Ta5Mo2 [I4/mmm] by HSE06 => electronic DOS in a window of about ±0.2 eV centered on the Fermi energy 0.864 states/eV per atom
Hf5TaFe4 [P4/mmm], (110) slab, 6.6-Å-thick slab by r²SCAN => electronic DOS in a window of about ±0.2 eV centered on the Fermi energy 0.941 states/eV per atom, spin polarisation of the electronic states near the Fermi level -22.37 %, maximum atom-resolved spin moment 2.346 μ_B
HgBi2 [P-3m1], (10-10) slab, 11.7-Å-thick slab by rVV10 => electronic DOS in a window of about ±0.2 eV centered on the Fermi energy 0.521 states/eV per atom
Zr2Al3 [P4/m], (110) slab, 18.7-Å-thick slab by r2SCAN+D3(BJ) => electronic DOS in a window of about ±0.2 eV centered on the Fermi energy 0.596 states/eV per atom
SrPtAs [P-6m2] by r2SCAN+SOC => electronic DOS in a window of about ±0.2 eV centered on the Fermi energy 0.508 states/eV per atom, Fermi velocity averaged over the Fermi surface 5.668 10⁵ m/s
La5FeAg2, (010) slab, with a thickness of about 12 Å, orientation given in the ordered crystal's own axes by PBEsol => electronic DOS in a window of about ±0.2 eV centered on the Fermi energy 0.983 states/eV per atom
V5Ge [Cmmm], (100) slab, 10.3-Å-thick slab by r²SCAN => electronic DOS in a window of about ±0.2 eV centered on the Fermi energy 0.992 states/eV per atom
Ti2TaSb [P4/mmm], (110) slab, 4.9-Å-thick slab by PBEsol => electronic DOS in a window of about ±0.2 eV centered on the Fermi energy 1.426 states/eV per atom